Relaxed structures from a DFT study of vanadium (V, which isn't a vacancy) on Ga's site in GaSb (F-43m)

They can include metastable forms and reference structures, such as a clean host or a free molecule. Learned potentials proposed many of the starting structures, and made any amorphous part.

A periodic cell (Ga127Sb128V, net moment 2 μB), relaxed in HSE06:
256
Lattice="-12.2812 12.2812 12.2812 12.2812 -12.2812 12.2812 12.2812 12.2812 -12.2812" pbc="T T T"
Sb 10.745 10.746 -10.745
Ga 9.21 9.211 -9.211
Sb 10.746 7.676 -7.675
Sb 7.675 10.746 -7.676
Ga 9.21 6.141 -6.14
Ga 15.351 6.141 -6.14
Ga 6.14 9.211 -6.14
Ga 12.281 9.211 -6.14
Ga 9.209 12.282 -6.142
Ga 6.14 15.352 -6.14
Sb 4.604 4.613 -4.598
Sb 10.745 4.605 -4.605
Sb 7.676 7.676 -4.605
Sb 13.815 7.675 -4.606
Sb 4.605 10.746 -4.605
Sb 10.743 10.746 -4.607
Sb 7.675 13.816 -4.605
Sb 4.604 16.886 -4.605
Ga 3.07 3.07 -3.069
Ga 9.21 3.07 -3.07
Ga 15.351 3.07 -3.07
Ga 6.142 6.145 -3.066
Ga 12.28 6.14 -3.07
Ga 18.423 6.136 -3.074
Ga 3.071 9.211 -3.07
Ga 9.21 9.211 -3.07
Ga 6.14 12.281 -3.07
Ga 12.276 12.283 -3.074
Ga 3.07 15.351 -3.07
Ga 6.138 18.417 -3.065
Sb 4.605 1.535 -1.535
Sb 10.746 1.535 -1.534
Sb 16.886 1.535 -1.535
Sb 1.535 4.606 -1.534
Sb 7.676 4.606 -1.534
Sb 13.815 4.605 -1.535
Sb 4.605 7.678 -1.533
Sb 10.745 7.675 -1.535
Sb 16.885 7.668 -1.543
Sb 1.536 10.746 -1.535
Sb 7.675 10.746 -1.535
Sb 13.808 10.745 -1.543
Sb 4.605 13.816 -1.535
Sb 1.535 16.887 -1.535
Sb 7.675 16.884 -1.532
Ga 3.07 0 0
Ga 9.21 0 0
Ga 15.352 0.001 0.002
Ga 21.49 0 0.002
Ga 0 3.07 0.001
Ga 6.14 3.07 0
Ga 12.281 3.07 0.001
Ga 18.421 3.071 0
Ga 3.071 6.14 0.001
Ga 9.21 6.141 0.001
Ga 15.351 6.139 0
Ga 0 9.211 0
Ga 6.141 9.212 0.002
Ga 12.279 9.211 0
Ga 3.07 12.281 0
Ga 9.211 12.281 0
Ga 0.001 15.351 0
Ga 6.14 15.35 0.002
Ga 3.07 18.422 0.001
Ga -0.001 21.492 0.001
Sb 4.605 -1.534 1.535
Sb 10.745 -1.535 1.536
Sb 16.887 -1.535 1.536
Sb 1.535 1.535 1.536
Sb 7.675 1.535 1.535
Sb 13.816 1.535 1.536
Sb 19.956 1.536 1.536
Sb -1.535 4.605 1.535
Sb 4.606 4.605 1.536
Sb 10.743 4.603 1.535
Sb 16.886 4.606 1.536
Sb 1.536 7.675 1.535
Sb 7.675 7.676 1.536
Sb 13.808 7.668 1.534
Sb -1.536 10.746 1.535
Sb 4.605 10.747 1.536
Sb 10.745 10.746 1.536
Sb 1.535 13.816 1.536
Sb 7.676 13.816 1.536
Sb -1.528 16.894 1.534
Sb 4.605 16.887 1.536
Sb 1.537 19.959 1.535
Ga 3.071 -3.069 3.071
Ga 9.209 -3.069 3.07
Ga 15.351 -3.07 3.071
Ga 0 0 3.071
Ga 6.14 0 3.071
Ga 12.281 0 3.071
Ga 18.421 0 3.071
Ga -3.071 3.071 3.071
Ga 3.071 3.069 3.07
Ga 9.209 3.069 3.071
Ga 15.351 3.071 3.07
Ga 0.004 6.136 3.069
Ga 6.14 6.141 3.071
Ga 12.276 6.136 3.072
Ga -3.062 9.202 3.074
Ga 3.07 9.211 3.071
Ga 9.211 9.211 3.07
Ga 15.342 9.202 3.067
Ga -0.001 12.281 3.071
Ga 6.14 12.281 3.071
Ga -3.062 15.36 3.067
Ga 3.07 15.351 3.07
Ga 0.004 18.426 3.072
Sb 4.605 -4.605 4.606
Sb 10.743 -4.603 4.606
Sb 16.887 -4.605 4.605
Sb 1.535 -1.535 4.606
Sb 7.675 -1.535 4.606
Sb 13.816 -1.535 4.605
Sb -1.536 1.535 4.606
Sb 4.606 1.535 4.606
Sb 10.745 1.535 4.606
Sb 16.887 1.536 4.605
Sb -4.606 4.606 4.605
Sb 1.537 4.603 4.606
Sb 7.675 4.605 4.606
Sb 13.815 4.605 4.606
Sb -1.528 7.668 4.607
Sb 4.605 7.676 4.606
Sb 10.745 7.676 4.606
Sb -4.591 10.731 4.621
Sb 1.535 10.746 4.605
Sb 7.676 10.747 4.605
Sb -1.536 13.816 4.606
Sb 4.605 13.816 4.605
Sb -4.606 16.886 4.606
Sb 1.535 16.887 4.606
Ga 9.21 -6.141 6.14
Ga 15.351 -6.139 6.141
Ga 6.14 -3.07 6.141
Ga 12.281 -3.07 6.14
Ga 3.07 0 6.141
Ga 9.211 0 6.141
Ga 15.352 0 6.139
Ga -0.001 3.07 6.141
Ga 6.14 3.07 6.141
Ga 12.28 3.07 6.141
Ga -3.071 6.14 6.141
Ga 3.07 6.141 6.141
Ga 9.21 6.14 6.141
Ga 15.351 6.141 6.141
Ga 0.001 9.211 6.141
Ga 6.14 9.212 6.14
Ga 12.281 9.211 6.141
Ga -3.062 12.278 6.15
Ga 3.07 12.281 6.141
Ga 9.211 12.281 6.141
Ga -6.145 15.36 6.15
Ga -0.001 15.351 6.141
Ga 6.141 15.35 6.139
Ga -6.138 9.202 6.15
Sb 10.745 -7.675 7.676
Sb 7.676 -4.606 7.675
Sb 13.816 -4.605 7.676
Sb 4.605 -1.535 7.676
Sb 10.746 -1.536 7.676
Sb 1.534 1.536 7.675
Sb 7.675 1.535 7.676
Sb 13.818 1.535 7.674
Sb -1.535 4.605 7.677
Sb 4.605 4.606 7.676
Sb 10.746 4.606 7.676
Sb -4.605 7.668 7.684
Sb 1.535 7.676 7.676
Sb 7.676 7.678 7.674
Sb 13.816 7.676 7.676
Sb -7.677 10.746 7.676
Sb -1.528 10.745 7.684
Sb 4.605 10.747 7.676
Sb 10.745 10.746 7.676
Sb -4.606 13.816 7.675
Sb 1.535 13.817 7.676
Sb 7.675 13.816 7.676
Sb 4.605 16.884 7.674
Ga 9.21 -9.211 9.211
Ga 12.281 -6.14 9.211
Ga 3.07 -3.07 9.21
Ga 9.211 -3.07 9.211
Ga 6.14 0 9.212
Ga 12.285 -0.002 9.207
Ga -3.071 3.07 9.211
Ga 3.07 3.07 9.211
Ga 9.211 3.07 9.21
Ga 0 6.141 9.211
Ga 6.138 6.145 9.207
Ga 12.281 6.141 9.211
Ga -9.211 9.211 9.211
Ga -3.071 9.211 9.212
Ga 3.07 9.211 9.211
Ga 9.21 9.211 9.212
Ga -6.141 12.281 9.21
Ga 0.004 12.283 9.216
Ga 6.14 12.281 9.211
Ga 12.276 12.28 9.216
Sb 10.743 -10.746 10.749
Sb 7.676 -7.676 10.746
Sb 10.746 -4.605 10.746
Sb 7.676 -1.536 10.747
Sb -1.536 1.536 10.746
Sb 4.605 1.535 10.747
Sb 10.753 1.536 10.739
Sb 1.535 4.605 10.746
Sb 7.676 4.613 10.739
Sb -7.677 7.676 10.747
Sb -1.535 7.676 10.747
Sb 4.605 7.677 10.746
Sb 10.746 7.677 10.746
Sb -10.747 10.746 10.747
Sb -4.606 10.746 10.746
Sb 1.537 10.746 10.749
Sb 7.675 10.746 10.747
Ga 9.211 -6.141 12.281
Ga 6.137 -3.08 12.272
Ga 3.061 -0.004 12.272
Ga 9.22 0.003 12.272
Ga -0.001 3.07 12.281
Ga 6.144 3.079 12.272
Ga -3.071 6.141 12.282
Ga 3.07 6.141 12.281
Ga 9.21 6.142 12.282
Ga -6.141 9.211 12.281
Ga -0.001 9.211 12.282
Ga 6.14 9.211 12.281
Sb 7.676 -4.605 13.816
Sb 4.59 -1.55 13.801
Sb 1.535 1.535 13.816
Sb 7.69 1.55 13.801
Sb -1.536 4.606 13.816
Sb 4.605 4.605 13.816
Sb -4.606 7.676 13.817
Sb 1.535 7.676 13.816
Sb 7.675 7.676 13.817
Ga -0.005 6.145 15.35
Ga 6.14 -6.139 15.352
Ga 0.001 0 15.352
V 6.14 0 15.352
Ga -3.07 3.07 15.352
Ga 3.061 3.079 15.355
Ga -6.141 6.141 15.352
Ga 6.14 6.139 15.352
Sb 4.604 -4.605 16.887
Sb 1.535 -1.535 16.887
Sb -1.536 1.535 16.887
Sb 4.59 1.55 16.901
Sb -4.606 4.605 16.887
Sb 1.527 4.613 16.888
Ga 3.061 0.003 18.431
Ga -0.002 3.07 18.422
Sb 1.527 1.536 19.965

A periodic cell (Ga127Sb128V, charge -1, net moment 3 μB), relaxed in HSE06:
256
Lattice="-12.2812 12.2812 12.2812 12.2812 -12.2812 12.2812 12.2812 12.2812 -12.2812" pbc="T T T"
Sb 10.746 10.746 -10.746
Ga 9.198 12.283 -6.152
Ga 12.278 9.21 -6.146
Ga 6.142 15.357 -6.141
Sb 4.605 4.625 -4.585
Sb 7.672 7.676 -4.605
Sb 13.811 7.671 -4.613
Sb 4.604 10.746 -4.605
Sb 10.726 10.743 -4.624
Sb 7.675 13.819 -4.606
Sb 4.605 16.891 -4.608
Ga 12.276 6.136 -3.074
Ga 18.419 6.114 -3.097
Ga 6.135 6.153 -3.057
Ga 3.066 9.214 -3.066
Ga 9.204 9.21 -3.073
Ga 15.344 9.204 -3.078
Ga 6.14 12.283 -3.07
Ga 12.253 12.279 -3.098
Ga 3.072 15.355 -3.073
Sb 16.88 7.634 -1.576
Sb 13.773 10.74 -1.578
Sb 16.889 1.535 -1.533
Sb 1.532 4.608 -1.532
Sb 7.672 4.606 -1.535
Sb 13.811 4.597 -1.54
Sb 4.603 7.686 -1.525
Sb 10.737 7.671 -1.54
Sb 1.531 10.747 -1.532
Sb 7.675 10.748 -1.533
Sb 4.604 13.818 -1.535
Sb 1.538 16.889 -1.537
Ga 3.071 0.003 -0.004
Ga 15.358 0 0.007
Ga 21.491 0.002 0.002
Ga -0.003 3.074 0.003
Ga 6.136 3.069 -0.002
Ga 12.278 3.064 0
Ga 18.422 3.074 0.001
Ga 3.066 6.144 0.004
Ga 9.204 6.138 0
Ga 15.344 6.133 -0.006
Ga -0.011 9.221 0.011
Ga 6.14 9.217 0.006
Ga 12.273 9.204 -0.006
Ga 3.066 12.284 0.001
Ga 9.214 12.282 0
Ga 6.142 15.35 0.002
Ga 3.074 18.426 -0.003
Ga 0.003 21.496 -0.003
Sb 4.607 -1.533 1.532
Sb 10.746 -1.536 1.536
Sb 16.889 -1.538 1.538
Sb 1.535 1.537 1.535
Sb 7.669 1.528 1.533
Sb 13.817 1.535 1.538
Sb 19.956 1.538 1.537
Sb 4.604 4.606 1.536
Sb 10.726 4.586 1.533
Sb 16.886 4.609 1.535
Sb 13.772 7.632 1.529
Sb 1.531 7.679 1.537
Sb 7.675 7.677 1.538
Sb 4.602 10.748 1.538
Sb 10.748 10.746 1.535
Sb 1.53 13.816 1.536
Sb 7.678 13.816 1.537
Sb -1.513 16.909 1.535
Sb 4.605 16.887 1.535
Sb 1.546 19.968 1.533
Ga 15.302 9.163 3.05
Ga 3.076 -3.064 3.07
Ga 9.209 -3.069 3.072
Ga 15.352 -3.074 3.074
Ga -0.001 0.002 3.07
Ga 6.138 -0.002 3.072
Ga 12.281 0 3.072
Ga 18.419 0.001 3.069
Ga -3.072 3.076 3.072
Ga 3.072 3.069 3.072
Ga 9.198 3.058 3.072
Ga 15.351 3.074 3.071
Ga 0.001 6.14 3.074
Ga 6.14 6.14 3.072
Ga 12.252 6.112 3.069
Ga -3.085 9.236 3.114
Ga 3.066 9.212 3.074
Ga 9.214 9.211 3.071
Ga -0.013 12.283 3.073
Ga 6.141 12.279 3.069
Ga -3.05 15.372 3.055
Ga 3.067 15.351 3.067
Ga 0.014 18.436 3.066
Sb 4.607 -4.604 4.606
Sb 10.744 -4.603 4.606
Sb 1.536 -1.533 4.606
Sb 7.675 -1.534 4.608
Sb 13.816 -1.536 4.607
Sb 19.95 -1.538 4.599
Sb -1.536 1.538 4.605
Sb 4.606 1.535 4.608
Sb 10.745 1.535 4.608
Sb 16.887 1.538 4.605
Sb 1.537 4.604 4.606
Sb 7.675 4.605 4.608
Sb 13.817 4.609 4.607
Sb -1.532 7.673 4.604
Sb 4.604 7.676 4.607
Sb 10.749 7.677 4.607
Sb 1.53 10.746 4.606
Sb 7.678 10.747 4.606
Sb -4.59 10.801 4.621
Sb -1.539 13.822 4.612
Sb 4.602 13.81 4.599
Sb -4.6 16.882 4.611
Sb 1.535 16.887 4.603
Sb -1.535 19.957 4.603
Ga 9.21 -6.137 6.143
Ga 15.348 -6.142 6.145
Ga 6.141 -3.07 6.145
Ga 12.278 -3.068 6.145
Ga 18.417 -3.073 6.14
Ga 3.07 0 6.145
Ga 9.21 0.002 6.146
Ga 15.353 0.002 6.14
Ga 0.003 3.07 6.143
Ga 6.142 3.069 6.146
Ga 12.284 3.073 6.141
Ga -3.068 6.144 6.143
Ga 3.072 6.138 6.145
Ga 9.213 6.144 6.141
Ga 15.361 6.154 6.132
Ga -6.098 9.236 6.126
Ga -0.001 9.208 6.145
Ga 6.142 9.213 6.14
Ga 12.293 9.221 6.133
Ga 3.067 12.277 6.14
Ga 9.216 12.283 6.14
Ga -0.001 15.348 6.137
Ga 6.142 15.34 6.129
Ga -3.075 18.421 6.137
Ga 3.069 18.419 6.135
Ga -3.05 12.265 6.161
Ga -6.158 15.368 6.158
Sb 10.745 -7.674 7.677
Sb 7.677 -4.604 7.68
Sb 13.814 -4.603 7.678
Sb 4.605 -1.535 7.679
Sb 10.743 -1.535 7.681
Sb 1.536 1.536 7.68
Sb 7.674 1.534 7.683
Sb 13.818 1.536 7.675
Sb -1.534 4.605 7.677
Sb 4.605 4.603 7.681
Sb 10.747 4.607 7.676
Sb -4.608 7.673 7.679
Sb 1.538 7.673 7.679
Sb 7.676 7.678 7.675
Sb 13.821 7.681 7.673
Sb -1.514 10.745 7.698
Sb 4.605 10.745 7.677
Sb 10.75 10.746 7.674
Sb -4.6 13.822 7.672
Sb 1.535 13.813 7.677
Sb 7.678 13.816 7.676
Sb -1.538 16.884 7.674
Sb 4.603 16.868 7.657
Ga 9.21 -9.208 9.214
Ga 15.348 -9.207 9.21
Ga 12.276 -6.136 9.216
Ga 9.201 -3.06 9.225
Ga 6.138 -0.002 9.224
Ga 12.282 0.004 9.211
Ga -3.069 3.07 9.214
Ga 3.08 3.062 9.225
Ga 9.213 3.073 9.215
Ga -6.137 6.14 9.212
Ga 0.004 6.136 9.216
Ga 6.144 6.142 9.211
Ga 12.285 6.145 9.207
Ga -9.201 9.221 9.2
Ga -3.067 9.208 9.21
Ga 3.074 9.207 9.215
Ga 9.214 9.213 9.209
Ga -6.139 12.283 9.198
Ga 0.014 12.276 9.225
Ga 6.142 12.281 9.211
Ga -3.075 15.348 9.21
Ga 3.069 15.345 9.208
Sb 10.744 -10.746 10.749
Sb 7.676 -7.672 10.748
Sb -1.532 1.536 10.747
Sb 10.749 1.533 10.743
Sb -4.606 4.604 10.749
Sb 7.673 4.609 10.744
Sb -7.675 7.679 10.742
Sb -1.533 7.673 10.749
Sb 4.606 7.672 10.749
Sb 10.748 7.679 10.744
Sb -10.743 10.748 10.742
Sb -4.606 10.747 10.741
Sb 7.677 10.746 10.747
Sb -7.676 13.816 10.741
Sb -1.535 13.813 10.746
Sb 10.742 -4.6 10.751
Sb 7.673 -1.527 10.766
Sb 4.612 1.533 10.766
Sb 1.54 4.602 10.751
Sb 1.546 10.743 10.757
Ga 6.117 -3.115 12.237
Ga 3.022 -0.021 12.234
Ga 9.202 -6.127 12.292
Ga 9.196 0.044 12.306
Ga 0.012 3.062 12.292
Ga 6.183 3.056 12.307
Ga 12.28 3.074 12.278
Ga -3.067 6.138 12.284
Ga 3.08 6.13 12.292
Ga 9.214 6.14 12.278
Ga -6.138 9.212 12.278
Ga 0.003 9.207 12.285
Ga 6.143 9.207 12.282
Ga -3.071 12.277 12.279
Sb 4.47 -1.665 13.687
Sb 10.743 -7.671 13.817
Sb 7.673 -4.586 13.824
Sb 10.73 -1.531 13.821
Sb 1.553 1.533 13.824
Sb -1.531 4.603 13.817
Sb 4.609 4.59 13.821
Sb -4.605 7.676 13.816
Sb 1.538 7.671 13.818
Sb 7.675 7.67 13.817
Sb 7.692 1.551 13.871
V 6.04 -0.106 15.244
Ga 6.138 -6.128 15.349
Ga 0.012 -0.002 15.349
Ga 9.21 9.208 15.348
Ga -3.066 3.07 15.354
Ga 3.095 3.055 15.395
Ga -6.14 6.141 15.352
Ga -0.001 6.142 15.356
Ga 6.142 6.128 15.354
Sb 7.674 -7.669 16.886
Sb 4.612 -4.586 16.885
Sb 1.553 -1.528 16.885
Sb -1.529 1.534 16.886
Sb 4.66 1.545 16.897
Sb -4.604 4.605 16.887
Sb 1.532 4.608 16.885
Sb 4.605 7.67 16.887
Ga 3.095 0.043 18.406
Ga 0.003 3.073 18.424
Sb 4.609 -1.531 19.941
Sb 1.532 1.533 19.96
Ga -0.001 0.004 21.493

A periodic cell (Ga127Sb128V, net moment 2 μB), relaxed in DD-r2SCAN (6.5% exact exchange):
256
Lattice="-12.2437 12.2437 12.2437 12.2437 -12.2437 12.2437 12.2437 12.2437 -12.2437" pbc="T T T"
Sb 10.712 10.713 -10.713
Ga 9.182 9.182 -9.183
Sb 10.713 7.653 -7.652
Sb 7.651 10.713 -7.653
Ga 9.182 6.122 -6.122
Ga 15.304 6.122 -6.122
Ga 6.121 9.182 -6.122
Ga 12.243 9.183 -6.122
Ga 9.181 12.244 -6.123
Ga 6.121 15.305 -6.122
Sb 4.59 4.599 -4.583
Sb 10.712 4.591 -4.592
Sb 7.652 7.653 -4.591
Sb 13.773 7.652 -4.592
Sb 4.591 10.713 -4.591
Sb 10.71 10.713 -4.594
Sb 7.651 13.774 -4.591
Sb 4.59 16.834 -4.591
Ga 3.06 3.061 -3.06
Ga 9.182 3.061 -3.061
Ga 15.304 3.061 -3.061
Ga 6.123 6.126 -3.056
Ga 12.243 6.121 -3.061
Ga 18.367 6.117 -3.066
Ga 3.061 9.183 -3.061
Ga 9.182 9.183 -3.061
Ga 6.121 12.244 -3.061
Ga 12.238 12.246 -3.065
Ga 3.061 15.304 -3.06
Ga 6.119 18.361 -3.056
Sb 4.591 1.53 -1.53
Sb 10.713 1.531 -1.53
Sb 16.835 1.53 -1.53
Sb 22.954 1.531 -1.528
Sb 1.529 4.592 -1.53
Sb 7.652 4.591 -1.53
Sb 13.773 4.59 -1.531
Sb 16.833 7.644 -1.538
Sb 4.591 7.655 -1.528
Sb 10.712 7.652 -1.531
Sb 1.531 10.713 -1.53
Sb 7.652 10.714 -1.53
Sb 13.765 10.712 -1.538
Sb 4.591 13.774 -1.53
Sb 1.531 16.835 -1.531
Sb 7.652 16.833 -1.528
Ga 3.06 0 0
Ga 9.182 0 0
Ga 15.306 0 0.002
Ga 21.424 -0.001 0.002
Ga 0 3.06 0
Ga 6.121 3.061 0
Ga 12.243 3.06 0.001
Ga 18.365 3.061 0
Ga 3.061 6.121 0
Ga 9.182 6.122 0.001
Ga 15.304 6.12 0
Ga -0.001 9.183 0
Ga 6.122 9.184 0.002
Ga 12.242 9.182 0
Ga 3.06 12.244 0
Ga 9.183 12.243 0
Ga 0.001 15.305 0
Ga 6.121 15.303 0.002
Ga 3.061 18.365 0.001
Ga -0.001 21.427 0.001
Sb 4.591 -1.53 1.53
Sb 10.712 -1.53 1.531
Sb 16.835 -1.531 1.531
Sb 1.53 1.53 1.531
Sb 7.651 1.53 1.53
Sb 13.774 1.53 1.531
Sb 19.895 1.531 1.531
Sb -1.531 4.591 1.53
Sb 4.591 4.591 1.531
Sb 10.71 4.589 1.53
Sb 16.835 4.591 1.531
Sb 13.765 7.644 1.529
Sb 1.531 7.652 1.53
Sb 7.652 7.652 1.531
Sb -1.532 10.713 1.53
Sb 4.59 10.714 1.531
Sb 10.713 10.713 1.531
Sb 1.53 13.774 1.531
Sb 7.652 13.774 1.531
Sb -1.523 16.843 1.53
Sb 4.591 16.835 1.531
Sb 1.532 19.898 1.531
Ga 3.062 -3.059 3.062
Ga 9.181 -3.059 3.061
Ga 15.304 -3.061 3.061
Ga -0.001 0 3.061
Ga 6.121 0 3.061
Ga 12.243 0 3.061
Ga 18.365 0 3.061
Ga -3.062 3.061 3.061
Ga 3.062 3.059 3.061
Ga 9.181 3.059 3.062
Ga 15.304 3.061 3.061
Ga 0.004 6.117 3.059
Ga 6.121 6.122 3.061
Ga 12.238 6.117 3.063
Ga -3.052 9.174 3.065
Ga 3.06 9.183 3.061
Ga 9.183 9.183 3.061
Ga 15.295 9.173 3.057
Ga -0.002 12.243 3.061
Ga 6.121 12.244 3.061
Ga -3.053 15.313 3.057
Ga 3.06 15.305 3.061
Ga 0.004 18.37 3.063
Sb 4.591 -4.591 4.592
Sb 10.71 -4.589 4.592
Sb 16.835 -4.592 4.591
Sb 1.53 -1.53 4.592
Sb 7.651 -1.53 4.592
Sb 13.774 -1.53 4.591
Sb -1.531 1.53 4.591
Sb 4.591 1.53 4.592
Sb 10.712 1.53 4.592
Sb 16.835 1.531 4.591
Sb -4.592 4.592 4.591
Sb 1.532 4.589 4.592
Sb 7.651 4.591 4.592
Sb 13.773 4.591 4.592
Sb -1.523 7.644 4.593
Sb 4.591 7.652 4.591
Sb 10.712 7.652 4.592
Sb -4.579 10.7 4.605
Sb 1.53 10.713 4.591
Sb 7.652 10.714 4.591
Sb -1.532 13.774 4.592
Sb 4.59 13.773 4.591
Sb -4.592 16.834 4.592
Sb 1.53 16.835 4.592
Ga 9.182 -6.122 6.122
Ga 15.304 -6.121 6.122
Ga 6.121 -3.061 6.123
Ga 12.243 -3.061 6.122
Ga 3.06 0 6.123
Ga 9.182 0 6.123
Ga 15.306 -0.001 6.12
Ga -0.001 3.061 6.122
Ga 6.122 3.061 6.123
Ga 12.243 3.06 6.122
Ga -3.061 6.121 6.122
Ga 3.061 6.122 6.122
Ga 9.182 6.121 6.122
Ga 15.304 6.122 6.122
Ga -6.118 9.174 6.131
Ga 0.001 9.182 6.122
Ga 6.121 9.184 6.121
Ga 12.243 9.183 6.122
Ga -3.053 12.239 6.131
Ga 3.06 12.243 6.122
Ga 9.183 12.244 6.122
Ga -6.127 15.313 6.131
Ga -0.001 15.304 6.122
Ga 6.122 15.303 6.12
Sb 4.591 16.832 7.65
Sb 10.712 -7.652 7.653
Sb 7.652 -4.592 7.652
Sb 13.773 -4.591 7.653
Sb 4.591 -1.53 7.653
Sb 10.713 -1.531 7.652
Sb 1.53 1.531 7.652
Sb 7.651 1.53 7.653
Sb 13.776 1.531 7.65
Sb -1.531 4.591 7.653
Sb 4.59 4.592 7.652
Sb 10.713 4.592 7.652
Sb -4.591 7.644 7.661
Sb 1.531 7.652 7.653
Sb 7.652 7.655 7.65
Sb 13.774 7.652 7.652
Sb -7.653 10.713 7.652
Sb -1.523 10.712 7.661
Sb 4.591 10.714 7.652
Sb 10.712 10.713 7.653
Sb -4.592 13.774 7.652
Sb 1.53 13.774 7.653
Sb 7.652 13.774 7.652
Ga 9.182 -9.183 9.183
Ga 12.243 -6.122 9.183
Ga 3.06 -3.061 9.182
Ga 9.182 -3.061 9.183
Ga 6.121 0 9.184
Ga 12.248 -0.002 9.178
Ga -3.062 3.061 9.183
Ga 3.06 3.061 9.183
Ga 9.182 3.061 9.182
Ga 0 6.122 9.183
Ga 6.119 6.127 9.178
Ga 12.243 6.122 9.183
Ga -9.183 9.183 9.183
Ga -3.061 9.183 9.184
Ga 3.061 9.183 9.183
Ga 9.182 9.183 9.183
Ga -6.123 12.244 9.181
Ga 0.004 12.246 9.188
Ga 6.121 12.244 9.183
Ga 12.238 12.242 9.188
Sb 7.652 -7.653 10.713
Sb 10.713 -4.591 10.714
Sb 7.652 -1.531 10.714
Sb -1.532 1.531 10.713
Sb 4.591 1.531 10.714
Sb 10.721 1.531 10.705
Sb 1.53 4.591 10.714
Sb 7.653 4.599 10.705
Sb -7.653 7.652 10.714
Sb -1.531 7.652 10.714
Sb 4.59 7.653 10.713
Sb 10.713 7.653 10.713
Sb -10.714 10.713 10.714
Sb -4.592 10.713 10.713
Sb 1.532 10.713 10.716
Sb 7.651 10.713 10.714
Ga 9.182 -6.122 12.244
Ga 6.117 -3.07 12.235
Ga 3.051 -0.005 12.235
Ga 9.191 0.004 12.235
Ga -0.001 3.061 12.244
Ga 6.126 3.07 12.235
Ga -3.062 6.122 12.244
Ga 3.06 6.122 12.244
Ga 9.182 6.123 12.244
Ga -6.122 9.183 12.244
Ga -0.001 9.183 12.244
Ga 6.122 9.182 12.244
Sb 7.652 -4.591 13.774
Sb 4.577 -1.544 13.761
Sb 1.531 1.531 13.774
Sb 7.665 1.544 13.761
Sb -1.532 4.592 13.774
Sb 4.591 4.591 13.774
Sb -4.592 7.653 13.775
Sb 1.53 7.653 13.774
Sb 7.651 7.652 13.775
Ga 6.121 -6.121 15.305
Ga 0.001 0 15.305
V 6.121 0 15.305
Ga -3.061 3.061 15.305
Ga 3.051 3.07 15.309
Ga -6.122 6.122 15.305
Ga -0.005 6.127 15.303
Ga 6.121 6.12 15.305
Sb 4.59 -4.591 16.835
Sb 1.53 -1.531 16.835
Sb -1.531 1.53 16.835
Sb 4.577 1.544 16.848
Sb -4.592 4.591 16.835
Sb 1.522 4.599 16.836
Ga 3.051 0.004 18.375
Ga -0.002 3.061 18.366
Sb 1.522 1.531 19.904
